First-principles data

vdW-DF2 predicts that TiMo5Al2 (space group P-4m2) has an E$_{f}$ of -0.3 eV/atom.
DFT-PBEsol predicts that Ba2Au2HfS5 (space group C2/m) has an E$_{f}$ of -1.3 eV/atom.
DFT-PBEsol gives ZnCu$_{2}$SiS$_{2}$Se$_{2}$ (space group P1, #1) an E$_{f}$ of -0.5 eV/atom.
DFT (LDA) gives NiCo$_{2}$Mn (space group P4/mmm, #123) (remark: not the ground state; doubtful) an E$_{f}$ of 0.0 eV/atom.
DFT-r2SCAN predicts that Au$_{2}$UBa$_{2}$S$_{5}$ (space group C2/m, #12) (remark: doubtful: the cell isn't fully relaxed) has an E$_{f}$ of -1.6 eV/atom.
DFT-PBEsol predicts that Ge$_{2}$BiSbTe$_{6}$ (space group Cm, #8) has an E$_{f}$ of -0.1 eV/atom.
N12 gives CoCa$_{2}$TeO$_{6}$ (space group P2$_{1}$/c, #14) (FM spin arrangement) (remark: doubtful: it includes the strain energy of another functional's geometry) an E$_{f}$ of -1.9 eV/atom.
DFT-PBEsol predicts that Sn$_{2}$PdLa (space group P4/nmm, #129) has an E$_{f}$ of -0.7 eV/atom.
rev-vdW-DF2 gives WSeTe (space group P1, #1) an E$_{f}$ of -0.3 eV/atom.
DFT-HSE06 predicts that MgLa2SiO6 (space group R-3) has an E$_{f}$ of -3.3 eV/atom.
DFT-r2SCAN predicts that La$_{4}$PTe$_{2}$Se (space group P2/m, #10) has an E$_{f}$ of -2.0 eV/atom.
DFT-PBEsol predicts that Lu5Se4O (space group I4/mmm) has an E$_{f}$ of -1.8 eV/atom.
DFT-r2SCAN predicts that In$_{2}$CuAg$_{3}$ (space group Amm2, #38) (remark: doubtful: it includes the strain energy of another functional's geometry) has an E$_{f}$ of 0.0 eV/atom.
SevenNet-l3i5 (machine-learned potential) predicts that CdKN$_{3}$O$_{6}$ (space group R3, #146) has an E$_{f}$ of -0.7 eV/atom.
DFT-PBEsol predicts that PdCo$_{5}$ (space group P$\bar{3}$m1, #164) has an E$_{f}$ of 0.1 eV/atom.
In the lab, CdSeO4 (phase not stated) shows a formation enthalpy of -151.3 kcal/mol (298 K). DFT (LDA) predicts that CdSeO$_{4}$ (space group Pmn2$_{1}$, #31) (remark: doubtful: it includes the strain energy of another functional's geometry) has an E$_{f}$ of -1.1 eV/atom.
SevenNet-0 (machine-learned potential) predicts that Sr2ZrHfO6 (space group P21/c) has an E$_{f}$ of -3.4 eV/atom.
SCAN+rVV10 gives Sn3Ge12Pb (space group P3m1) an E$_{f}$ of 0.1 eV/atom.
PBEsol+D3(BJ) gives CaPS3 (space group R-3) (remark: doubtful: it includes the strain energy of another functional's geometry) an E$_{f}$ of -1.1 eV/atom.
PBEsol+D3(BJ) predicts that RbCs$_{3}$Se$_{2}$ (space group Ibam, #72) (remark: doubtful: it includes the strain energy of another functional's geometry) has an E$_{f}$ of -1.1 eV/atom.
DFT-r2SCAN predicts that Sn$_{2}$SrTe$_{3}$ (space group P$\bar{3}$m1, #164) has an E$_{f}$ of -0.8 eV/atom.
PET-OMAD-S (machine-learned potential) gives AgAl (space group Cmmm) an E$_{f}$ of 0.1 eV/atom.
OFR2 gives GaW$_{3}$C$_{2}$ (space group P6$_{3}$/mmc, #194) (remark: doubtful: it includes the strain energy of another functional's geometry) an E$_{f}$ of 0.1 eV/atom.
RPA@r2SCAN predicts that NiBiO$_{3}$ (space group Pm$\bar{3}$m, #221) has an E$_{f}$ of -1.0 eV/atom.
SCAN predicts that In$_{2}$Ir$_{2}$Rh$_{4}$BC (space group I4/mmm, #139) (remark: doubtful: it includes the strain energy of another functional's geometry) has an E$_{f}$ of -0.2 eV/atom.
MACE-MPA-0 (machine-learned potential) predicts that BaPdS3 (space group P63/mmc) has an E$_{f}$ of -0.9 eV/atom.
rev-vdW-DF2 gives Mo$_{3}$TiSe$_{2}$Te$_{6}$ (space group P3m1, #156) an E$_{f}$ of -0.4 eV/atom.
r2SCAN+rVV10 predicts that Ni$_{9}$FeMn$_{2}$ (space group P$\bar{3}$m1, #164) has an E$_{f}$ of -0.2 eV/atom.
DFT-r2SCAN predicts that GaInCu$_{2}$Pt$_{4}$ (space group I4/mmm, #139) has an E$_{f}$ of -0.4 eV/atom.
DFT-HSE06 gives Ta$_{6}$CAs$_{5}$ (space group Amm2, #38) (remark: doubtful: it includes the strain energy of another functional's geometry) an E$_{f}$ of -0.1 eV/atom.
optB88-vdW predicts that Ti$_{4}$Si$_{2}$CN (space group P$\bar{3}$m1, #164) has an E$_{f}$ of -1.1 eV/atom.
DFT-PBEsol predicts that InAl$_{3}$Ga$_{4}$As$_{6}$P$_{2}$ (space group Cm, #8) has an E$_{f}$ of -0.3 eV/atom.